First-principles data

Calculations on calcium-doped tetragonal ZrO₂ (space group P42/nmc) with Ca on 6.25% of its cation sites and compensating vacancies on 3.12% of its O sites (unstressed, disorder represented by a single Zr₃₀Ca₂O₆₂ quasirandom cell) with HSE06 on r2SCAN+rVV10 geometries (remark: the same calculation in r2SCAN+rVV10 missed its lab check; the polar phase is strongly distorted) yield an energy difference from the polar Pca2_1 phase, E − E(Pca2_1) of -18.3 meV per formula unit. With r2SCAN+rVV10, we obtain for ZrO₂:Al,Ti (antipolar Pbca, Al = 12.5% of cations, Ti = 6.25% of cations, compensating V_O = 3.12% of O sites) (unstressed, disorder represented by a single Zr₂₆Al₄Ti₂O₆₂ quasirandom cell) (remark: not checked against measurements) an energy difference from the polar Pca2_1 phase, E − E(Pca2_1) of 16.7 meV per formula unit. With r2SCAN+rVV10, we obtain for O-deficient, La-doped monoclinic Hf₀.₅Zr₀.₅O₂ (P21/c), 6.25% of cation sites holding La and 1.56% of O sites empty for charge neutrality (unstressed, disorder represented by a single Hf₁₅Zr₁₅La₂O₆₃ quasirandom cell) (remark: not checked against measurements) an energy difference from the polar Pca2_1 phase, E − E(Pca2_1) of -11.5 meV per formula unit. Calculations on m-HfO₂ (space group P21/c) with substitutional Ta at 6.25% of cation sites and N at 3.12% of anion sites (unstressed, disorder represented by a single Hf₃₀Ta₂O₆₂N₂ quasirandom cell) with DFT (LDA) (remark: not checked against measurements) yield an energy difference from the polar Pca2_1 phase, E − E(Pca2_1) of -58.9 meV per formula unit. With DFT-PBEsol, we obtain for co-substituted antipolar Pbca-Hf₀.₅Zr₀.₅O₂ with Ga at a cation fraction of 6.25% and F at an anion fraction of 3.12% (unstressed, disorder represented by a single Hf₁₅Zr₁₅Ga₂O₆₂F₂ quasirandom cell) (remark: not checked against measurements) an energy difference from the polar Pca2_1 phase, E − E(Pca2_1) of -1.0 meV per formula unit. Calculations on non-polar orthorhombic (Pbcn) HfO2 with Y on 12.5% of the cation sites, Ge on 6.25% of the cation sites and compensating vacancies on 3.12% of the O sites (stress-free, one quasi-random Hf26Y4Ge2O62 cell) with DFT-r2SCAN (remark: not checked against measurements) yield an energy difference from the polar Pca2_1 phase, E − E(Pca2_1) of 76.4 meV per formula unit. With DFT (LDA), we obtain for O-deficient, B-doped monoclinic ZrO₂ (P21/c), 6.25% of cation sites holding B and 1.56% of O sites empty for charge neutrality (unstressed, disorder represented by a single Zr₃₀B₂O₆₃ quasirandom cell) (remark: not checked against measurements) an energy difference from the polar Pca2_1 phase, E − E(Pca2_1) of -50.0 meV per formula unit. With DFT-PBEsol, we obtain for tetragonal (P42/nmc) HfO2 with Zr on 75% of the cation sites, with the dopants filling adjacent cation planes in turn, normal to the polar phase's b axis (stress-free, Zr24Hf8O64 cell) (remark: the same calculation in r2SCAN+rVV10 missed its lab check) an energy difference from the polar Pca2_1 phase, E − E(Pca2_1) of 38.3 meV per formula unit. With r2SCAN+rVV10, we obtain for antipolar orthorhombic (Pbca) Hf0.5Zr0.5O2 with Cd on 9.38% of the cation sites and compensating vacancies on 4.69% of the O sites (stress-free, one quasi-random Zr15Hf14Cd3O61 cell) (remark: not checked against measurements; the polar phase is strongly distorted; a more distorted form of the stress-free polar phase is lower) an energy difference from the polar Pca2_1 phase, E − E(Pca2_1) of -27.8 meV per formula unit. With DFT (LDA), we obtain for tetragonal Hf₀.₅Zr₀.₅O₂ (P42/nmc) (unstressed, disorder represented by a single Hf₁₆Zr₁₆O₆₄ quasirandom cell) (remark: the same calculation in r2SCAN+rVV10 missed its lab check) an energy difference from the polar Pca2_1 phase, E − E(Pca2_1) of 39.2 meV per formula unit. With DFT-r2SCAN, we obtain for centrosymmetric orthorhombic (Pbcn) HfO₂ with Y dopants on 3.12% and Ta dopants on 3.12% of the metal sites (unstressed, disorder represented by a single Hf₃₀YTaO₆₄ quasirandom cell) (remark: not checked against measurements) an energy difference from the polar Pca2_1 phase, E − E(Pca2_1) of 17.3 meV per formula unit. Calculations on tetragonal (P42/nmc) Hf0.5Zr0.5O2 with Si on 6.25% of the cation sites (stress-free, one quasi-random Hf15Zr15Si2O64 cell) with DFT-r2SCAN (remark: the same calculation in r2SCAN+rVV10 missed its lab check; the tetragonal cell is distorted, and is tetragonal only on average) yield an energy difference from the polar Pca2_1 phase, E − E(Pca2_1) of -19.6 meV per formula unit. With HSE06 on r2SCAN+rVV10 geometries, we obtain for monoclinic (P21/c) Hf0.5Zr0.5O2 with Al on 12.5% of the cation sites, Ti on 6.25% of the cation sites and compensating vacancies on 3.12% of the O sites (stress-free, one quasi-random Hf13Zr13Al4Ti2O62 cell) (remark: not checked against measurements; a more distorted form of the stress-free polar phase is lower) an energy difference from the polar Pca2_1 phase, E − E(Pca2_1) of -75.1 meV per formula unit. Calculations on antipolar orthorhombic (Pbca) HfO2 with Al on 12.5% of the cation sites and compensating vacancies on 3.12% of the O sites, with the dopants filling adjacent cation planes in turn, normal to the polar phase's a axis (no applied stress or strain, modeled with a Hf₂₈Al₄O₆₂ cell) with DFT-r2SCAN (remark: not checked against measurements) yield an energy difference from the polar Pca2_1 phase, E − E(Pca2_1) of 11.0 meV per formula unit. Calculations on antipolar orthorhombic (Pbca) Hf₀.₅Zr₀.₅O₂ doped with 12.5 cat.% Nd, charge-compensated by oxygen vacancies on 3.12% of the O sites (unstressed, disorder represented by a single Hf₁₄Zr₁₄Nd₄O₆₂ quasirandom cell) with HSE06 on r2SCAN+rVV10 geometries (remark: not checked against measurements) yield an energy difference from the polar Pca2_1 phase, E − E(Pca2_1) of 2.0 meV per formula unit. Calculations on P42/nmc tetragonal Hf₀.₅Zr₀.₅O₂ containing 12.5% cerium on the metal sites (unstressed, disorder represented by a single Hf₁₄Zr₁₄Ce₄O₆₄ quasirandom cell) with DFT (LDA) (remark: the same calculation in r2SCAN+rVV10 missed its lab check) yield an energy difference from the polar Pca2_1 phase, E − E(Pca2_1) of 5.3 meV per formula unit. Calculations on orthorhombic antipolar HfO₂ (space group No. 61, Pbca) containing tin on 6.25% of its cation sites (unstressed, disorder represented by a single Hf₃₀Sn₂O₆₄ quasirandom cell) with DFT-PBEsol (remark: not checked against measurements) yield an energy difference from the polar Pca2_1 phase, E − E(Pca2_1) of -15.4 meV per formula unit. With DFT-PBEsol, we obtain for calcium-doped tetragonal Hf₀.₅Zr₀.₅O₂ (space group P42/nmc) with Ca on 6.25% of its cation sites and compensating vacancies on 3.12% of its O sites (unstressed, disorder represented by a single Hf₁₅Zr₁₅Ca₂O₆₂ quasirandom cell) (remark: the same calculation in r2SCAN+rVV10 missed its lab check; the tetragonal cell is distorted, and is tetragonal only on average) an energy difference from the polar Pca2_1 phase, E − E(Pca2_1) of -19.0 meV per formula unit. With DFT-r2SCAN, we obtain for tetragonal (P42/nmc) Hf0.5Zr0.5O2 with Sc on 12.5% of the cation sites and Nb on 12.5% of the cation sites (stress-free, one quasi-random Hf12Zr12Sc4Nb4O64 cell) (remark: the same calculation in r2SCAN+rVV10 missed its lab check) an energy difference from the polar Pca2_1 phase, E − E(Pca2_1) of 40.6 meV per formula unit. With HSE06 on r2SCAN+rVV10 geometries, we obtain for O-deficient, Be-doped monoclinic HfO₂ (P21/c), 3.12% of cation sites holding Be and 1.56% of O sites empty for charge neutrality (unstressed, disorder represented by a single Hf₃₁BeO₆₃ quasirandom cell) (remark: not checked against measurements) an energy difference from the polar Pca2_1 phase, E − E(Pca2_1) of -72.0 meV per formula unit. Calculations on orthorhombic antipolar ZrO₂ (space group No. 61, Pbca) containing cerium on 18.8% of its cation sites (unstressed, disorder represented by a single Zr₂₆Ce₆O₆₄ quasirandom cell) with HSE06 on r2SCAN+rVV10 geometries (remark: not checked against measurements) yield an energy difference from the polar Pca2_1 phase, E − E(Pca2_1) of 5.6 meV per formula unit. With HSE06 on r2SCAN+rVV10 geometries, we obtain for orthorhombic antipolar Hf₀.₅Zr₀.₅O₂ (space group No. 61, Pbca) containing tin on 18.8% of its cation sites (unstressed, disorder represented by a single Hf₁₃Zr₁₃Sn₆O₆₄ quasirandom cell) (remark: not checked against measurements) an energy difference from the polar Pca2_1 phase, E − E(Pca2_1) of 3.3 meV per formula unit. Calculations on Al,F-codoped t-HfO₂ (P42/nmc) with 12.5% Al on the cation sublattice and 6.25% F on the anion sublattice (unstressed, disorder represented by a single Hf₂₈Al₄O₆₀F₄ quasirandom cell) with HSE06 on r2SCAN+rVV10 geometries (remark: the same calculation in r2SCAN+rVV10 missed its lab check; a more distorted form of the stress-free polar phase is lower; the tetragonal cell is distorted, and is tetragonal only on average) yield an energy difference from the polar Pca2_1 phase, E − E(Pca2_1) of -18.4 meV per formula unit. With DFT-r2SCAN, we obtain for antipolar orthorhombic (Pbca) Hf₀.₅Zr₀.₅O₂ doped with 18.8 cat.% Dy, charge-compensated by oxygen vacancies on 4.69% of the O sites (unstressed, disorder represented by a single Hf₁₃Zr₁₃Dy₆O₆₁ quasirandom cell) (remark: not checked against measurements; the polar phase is strongly distorted; a more distorted form of the stress-free polar phase is lower; the antipolar phase is strongly distorted; a more distorted form of the stress-free antipolar phase is lower) an energy difference from the polar Pca2_1 phase, E − E(Pca2_1) of -19.9 meV per formula unit.